Calculated properties

monoclinic Hg6Te5Se (space group Pm, No. 6) by MS-B86bl (remark: doubtful: it includes the strain energy of another functional's geometry) => formation energy from the elements -0.20 eV atom⁻¹